With DFT-r2SCAN, we obtain for CsCl-type YPd a density of 7.58 g/cm³, an energy above competing phases of 34 meV/atom, a cohesive energy of 5.00 eV/atom and a states at Fermi level of 0.56 per eV per atom.
With r²SCAN+U, we obtain for monoclinic Li₂Ni₃O₅ (C2/m, no. 12) a density of 5.33 g/cm³, an energy above competing phases of 30 meV/atom and a states at Fermi level of 0.18 per eV per atom.
Calculations on NaInTe2 (I-42d) with DFT-r2SCAN yield an electronic permittivity by r2SCAN of 5.73.
Calculations on orthorhombic CuHfTaS₅ (Cmc2₁, no. 36) with DFT-HSE06 yield a calculated least direct gap of 0.58 eV.
With DFT-HSE06, we obtain for triclinic ScPSO₇ (P1, no. 1) a calculated least direct gap of 6.71 eV.
Calculations on tetragonal Li₃SrCuN₂ (I4₁md, no. 109) with DFT-r2SCAN yield a lattice thermal conductivity in its best direction at 300 K by the Boltzmann equation in r2SCAN of 9.65 W/(m K), a free path beyond which half of the heat is carried at 300 K by the Boltzmann equation in r2SCAN of 13.4 nm, a mean lattice thermal conductivity with one isotope of each element at 300 K by the Boltzmann equation in r2SCAN of 7.48 W/(m K) and a share of the heat-carrying phonons' scattering that is by four-phonon collisions at 300 K by the Boltzmann equation in r2SCAN of 8 %.
Calculations on orthorhombic K₂MgCdP₂ (Ibam, no. 72) (start: r²SCAN) with G₀W₀@r²SCAN yield a least direct gap by G0W0 from r2SCAN of 2.21 eV and an excess of the least direct gap over the band gap by G0W0 from r2SCAN of 0.02 eV.
With LDA, an upper bound, we obtain for rhombohedral Na₃YF₆ (R3, no. 146) a depth of the polar well of 10.2 meV per atom and a barrier to reversing the polarisation of 37.0 meV per atom.
Calculations on tetragonal LiAuAl₂Te₄ (I-4, no. 82) with DFT-r2SCAN yield a magnetic moment of 0.00 μB per atom.
Calculations on orthorhombic NaSrMoN₃ (Pna2₁, no. 33) with DFT-r2SCAN yield a volume of 16.9 Å³ per atom.
With a calculation of effective masses (r²SCAN on HSE06's structure, without spin-orbit coupling), we obtain for monoclinic ZnSiSbAs (Cc, no. 9) a mean hole mass of 0.27 mₑ, a density-of-states mass of the electrons of 0.48 mₑ, an electron mass in the lightest direction of 0.17 mₑ, an electron mass in the heaviest direction of 0.37 mₑ, an electrons' distance to the next band at their edge of 0.04 eV and a density-of-states mass of the holes of 0.30 mₑ.
With DFT-r2SCAN, we obtain for rhombohedral Y₃Ir₂ (R-3, no. 148) a magnetic moment of 0.00 μB per atom.